1. BH₃(a) → BH₂(a) + H(a) on the Mo(321) facet: rev-vdW-DF2 (remark: not checked against measurements) ΔE of reaction with adsorbates at infinite separation -0.64 eV
2. reaction Ti(N(CH3)2)2(NH2)Cl* → Ti(N(CH3)2)2Cl* + NH2* on N/Ti-terminated TiN(100): r2SCAN+rVV10//rev-vdW-DF2 (remark: this method puts whole depositions too far uphill) ΔE of reaction with adsorbates at infinite separation 1.51 eV
3. AlN(0001), with NH2 on three in four of the top Al atoms and NH3 on the rest, etch step *Al + *NH2 + HI(g) → *Al-I + NH3(g) (HI turning NH2 into NH3), 1.00 nm² cell: RPBE//r2SCAN+rVV10 (remark: not checked against measurements; other bonds change too; the polar slab has an unscreened field) relative energy of the separated products (separated reactants = 0) 1.08 eV
4. surface reaction Rh(CH₂CHCH₂)(CO)_ads → Rh(CH₂CHCH₂)_ads + CO_ads over Rh(211): rev-vdW-DF2 (remark: this method puts whole depositions too far uphill) ΔE of reaction with adsorbates at infinite separation -0.05 eV
5. a-SiO₂ slab with 4.1 surface OH per nm², reaction [C2H3O2]* + HfCp(NMe2)3 → NMe2* + [C2H3O2]Hf(C5H5)(NMe2)2 (HfCp(NMe2)3 = (cyclopentadienyl)tris(dimethylamido)hafnium) at a full inhibitor layer of acetic acid (bound by AcOH + OH* → C2H3O2* + H2O; 3.4 per nm²), A = 1.45 nm² per cell: ωB97M-V//r2SCAN+rVV10 (remark: not checked against measurements; one patch of a glass that a learned potential made; the slab has a lower form) energy of the adsorbed products relative to the separated reactants -1.52 eV
6. bond cleavage in cyclo[C(CC)CCCHCHCH]* yielding cyclo[CCCCHCHCH]* and C2* on the Ru(101̄5) slab: r2SCAN+rVV10//rev-vdW-DF2 (remark: not checked against measurements) ΔE of reaction with adsorbates at infinite separation 0.07 eV
7. HCOOH(a) → CHOH(a) + O(a) on the W(110) facet: RPBE//rev-vdW-DF2 (remark: not checked against measurements) ΔE of reaction with adsorbates at infinite separation -1.22 eV
8. the reaction Al(CH3)2ClI* → Al(CH3)2I* + Cl* on Al-terminated θ-CuAl2(001): r2SCAN+rVV10//rev-vdW-DF2 (remark: this method puts whole depositions too far uphill) ΔE of reaction with adsorbates at infinite separation -0.01 eV